According to PBEsol, SrRuO3 (I4/mcm) (-0.5% biaxial strain in the (001) plane) has a strain normal to the (001) plane of 0.421 %.
According to PBE, Zn₂STe (P4̄m2, #115) ((001) plane strained biaxially by -3%) has a strain normal to the (001) plane of 3.252 %.
According to PBEsol, RbMg₂AsSe (I4̄m2, #119) ((001) plane strained biaxially by -1%) has a strain normal to the (001) plane of 0.485 %.
At the PBE level, tetragonal ZrOS (P4/nmm, #129) ((001) plane strained biaxially by -1.5%) shows a strain normal to the (001) plane of 1.206 %.